DFT results

When theta-Al₂O₃ (space group C2/m) is calculated with diffusion Monte Carlo on cohesion (with LDA's fixed nodes, against r2SCAN+rVV10), the ΔE_coh (DMC − DFT) is -0.15 eV atom⁻¹.
When B2 SrO is calculated with diffusion Monte Carlo on cohesion (with LDA's fixed nodes, against r2SCAN), the ΔE_coh (DMC − DFT) is -0.12 eV atom⁻¹.
When LiAlSi₃O₈ (space group P-1) is calculated with diffusion Monte Carlo on cohesion (with LDA's fixed nodes, against r2SCAN), the ΔE_coh (DMC − DFT) is 0.04 eV atom⁻¹.
When Sr₃Sb₂O₆ (space group P-1) is calculated with diffusion Monte Carlo on cohesion (with LDA's fixed nodes, against r2SCAN), the ΔE_coh (DMC − DFT) is -0.03 eV atom⁻¹.
When NaC₆H₃O₄N₂·2H₂O (space group P-1) is calculated with diffusion Monte Carlo on cohesion (with LDA's fixed nodes, against r2SCAN), the ΔE_coh (DMC − DFT) is -0.03 eV atom⁻¹.
We ran diffusion Monte Carlo on cohesion (with LDA's fixed nodes, against r2SCAN) on Li₂CaSiSe₄ (space group I-42m) and found that its ΔE_coh (DMC − DFT) is 0.05 eV atom⁻¹.
When Al2CTe (space group I-42d) is calculated with diffusion Monte Carlo on cohesion (with LDA's fixed nodes, against r2SCAN+rVV10), the ΔE_coh (DMC − DFT) is -0.12 eV atom⁻¹.
We ran diffusion Monte Carlo on cohesion (with LDA's fixed nodes, against r2SCAN) on Ca₂SCl₂ (space group P-3m1) and found that its ΔE_coh (DMC − DFT) is -0.07 eV atom⁻¹.
We ran diffusion Monte Carlo on cohesion (with LDA's fixed nodes, against r2SCAN) on Mg₂Si₅N₈ (space group Pmn2₁) and found that its ΔE_coh (DMC − DFT) is 0.03 eV atom⁻¹.
When ordered Ba₀.₂₅Sr₀.₇₅SiO₃ (space group C2) is calculated with diffusion Monte Carlo on cohesion (with LDA's fixed nodes, against r2SCAN), the ΔE_coh (DMC − DFT) is -0.02 eV atom⁻¹.
When Sr₁₀O(PO₄)₆ (space group P3) is calculated with diffusion Monte Carlo on cohesion (with LDA's fixed nodes, against r2SCAN), the ΔE_coh (DMC − DFT) is -0.10 eV atom⁻¹.
We ran diffusion Monte Carlo on cohesion (with LDA's fixed nodes, against r2SCAN) on matlockite-type SrClF and found that its ΔE_coh (DMC − DFT) is -0.02 eV atom⁻¹.
We ran diffusion Monte Carlo on cohesion (with LDA's fixed nodes, against r2SCAN) on Sc₃AlO₆ (space group R-3) and found that its ΔE_coh (DMC − DFT) is -0.08 eV atom⁻¹.
We ran diffusion Monte Carlo on cohesion (with LDA's fixed nodes, against r2SCAN) on antifluorite Rb₂Se (space group Fm-3m) and found that its ΔE_coh (DMC − DFT) is 0.07 eV atom⁻¹.
When orthorhombic CsCaI3 (space group Pnma) is calculated with diffusion Monte Carlo on cohesion (with LDA's fixed nodes, against r2SCAN), the ΔE_coh (DMC − DFT) is 0.07 eV atom⁻¹.
We ran diffusion Monte Carlo on cohesion (with LDA's fixed nodes, against r2SCAN+rVV10) on SrMg₂N₂ (space group P-3m1) and found that its ΔE_coh (DMC − DFT) is -0.25 eV atom⁻¹.
We ran diffusion Monte Carlo on cohesion (with LDA's fixed nodes, against r2SCAN+rVV10) on Sr₂CaAsN (space group Imma) and found that its ΔE_coh (DMC − DFT) is -0.34 eV atom⁻¹.
We ran diffusion Monte Carlo on cohesion (with LDA's fixed nodes, against r2SCAN) on Ca2Sb2O7 (space group Imma) and found that its ΔE_coh (DMC − DFT) is 0.05 eV atom⁻¹.
We ran diffusion Monte Carlo on cohesion (with LDA's fixed nodes, against r2SCAN+rVV10) on TeCl (space group C2/m) and found that its ΔE_coh (DMC − DFT) is -0.20 eV atom⁻¹.
We ran diffusion Monte Carlo on cohesion (with LDA's fixed nodes, against r2SCAN) on Sr₃Al₂O₆ (space group P2₁/c) and found that its ΔE_coh (DMC − DFT) is -0.10 eV atom⁻¹.
When Ca₂PF (space group R-3m) is calculated with diffusion Monte Carlo on cohesion (with LDA's fixed nodes, against r2SCAN), the ΔE_coh (DMC − DFT) is -0.17 eV atom⁻¹.
When RbSc₂F₇ (space group Cmmm) is calculated with diffusion Monte Carlo on cohesion (with LDA's fixed nodes, against r2SCAN), the ΔE_coh (DMC − DFT) is 0.00 eV atom⁻¹.
When KSbO3 (space group R-3) is calculated with diffusion Monte Carlo on cohesion (with LDA's fixed nodes, against r2SCAN+rVV10), the ΔE_coh (DMC − DFT) is -0.06 eV atom⁻¹.
We ran diffusion Monte Carlo on cohesion (with LDA's fixed nodes, against r2SCAN) on Ruddlesden–Popper Ba₃Zr₂O₇ and found that its ΔE_coh (DMC − DFT) is 0.00 eV atom⁻¹.
We ran diffusion Monte Carlo on cohesion (with LDA's fixed nodes, against r2SCAN+rVV10) on BaAs₂P (space group C2/m) and found that its ΔE_coh (DMC − DFT) is -0.28 eV atom⁻¹.
We ran diffusion Monte Carlo on cohesion (with LDA's fixed nodes, against r2SCAN) on Na2SiTeO6 (space group R3) and found that its ΔE_coh (DMC − DFT) is -0.13 eV atom⁻¹.
We ran diffusion Monte Carlo on cohesion (with LDA's fixed nodes, against r2SCAN+rVV10) on SbSOF9 (space group Pnma) and found that its ΔE_coh (DMC − DFT) is -0.05 eV atom⁻¹.
When Ni2In-type Rb₂S is calculated with diffusion Monte Carlo on cohesion (with LDA's fixed nodes, against r2SCAN), the ΔE_coh (DMC − DFT) is 0.04 eV atom⁻¹.
When Mg₃N₂ (space group Ia-3) is calculated with diffusion Monte Carlo on cohesion (with LDA's fixed nodes, against r2SCAN), the ΔE_coh (DMC − DFT) is -0.14 eV atom⁻¹.
We ran diffusion Monte Carlo on cohesion (with LDA's fixed nodes, against r2SCAN+rVV10) on NaB₃S₅ (space group P1) and found that its ΔE_coh (DMC − DFT) is -0.15 eV atom⁻¹.
When LiSb₃O₄Cl₂ (space group Amm2) is calculated with diffusion Monte Carlo on cohesion (with LDA's fixed nodes, against r2SCAN+rVV10), the ΔE_coh (DMC − DFT) is -0.13 eV atom⁻¹.
We ran diffusion Monte Carlo on cohesion (with LDA's fixed nodes, against r2SCAN+rVV10) on t-Se and found that its ΔE_coh (DMC − DFT) is -0.28 eV atom⁻¹.